First-principles data

When the gas-phase protolysis Pt(CH3)(OH)(CO)2 + H2O → Pt(OH)2(CO)2 + CH4 is calculated with transition-state theory with Eckart tunneling on ωB97M-V//ωB97X-D3(BJ) (remark: this method missed its lab check on rates), the base-10 logarithm of the limiting high-pressure rate constant k_∞ in cm³ molecule⁻¹ s⁻¹ at 100 °C is -42.6, the base-10 logarithm of the limiting high-pressure rate constant k_∞ in cm³ molecule⁻¹ s⁻¹ at 200 °C is -36.7, the base-10 logarithm of the limiting high-pressure rate constant k_∞ in cm³ molecule⁻¹ s⁻¹ at 300 °C is -32.7 and the base-10 logarithm of the limiting high-pressure rate constant k_∞ in cm³ molecule⁻¹ s⁻¹ at 400 °C is -29.8. We ran r²SCAN on an In atom (neighbours O at 2.08, 2.09, 2.11, 2.12 and 2.30 Å; nearest metal Zn at 3.08 Å; 4.62 Å from the defect) at an O vacancy holding one H (charge 0; as H on metal; the missing O was bonded to 1 In, 1 Ga and 1 Zn; nearest metals Ga at 1.7 Å, Zn at 2.2 Å, In at 2.3 Å, Ga at 2.8 Å and Ga at 3.3 Å) in InGaZnO4 (amorphous, low density, 5.53 g/cm³) (remark: a learned potential made the glass; it may ionize in a larger cell; this form is never the stable one in HSE06) and found that its local s spin magnetization inside the PAW sphere is 0.006 electrons, its p-projected spin density integrated over the atomic PAW sphere is 0.000 electrons and its d-orbital spin population in the atom's PAW sphere is 0.000 electrons. When the gas-phase dissociative electron attachment e⁻ + IrCp(vtms)(CO) → IrCp(vtms)⁻ (rearranged) + CO (vtms: vinyltrimethylsilane) is calculated with r2SCAN-D4//ωB97X-D3(BJ) (remark: not checked against measurements), the reaction threshold energy from thermochemistry at 0 K is 1.60 eV. We ran HSE06-D3(BJ) on the band of the Si-C stretch of CH3 bonded to Si (mixed with the rock of CH3 bonded to Si; 3 modes per cell) at the reacting site after the step N-H* + SiMe3(NMe2) → N-SiMe3* + HNMe2 on β-Si3N4(10-10) functionalized with NH2 at 4.5/nm² and NH at 4.5/nm² (1.3 nm² surface cell) (remark: not checked against measurements; the product may have lower forms) and found that its infrared band strength per cell for out-of-plane polarisation is 7.1 km/mol.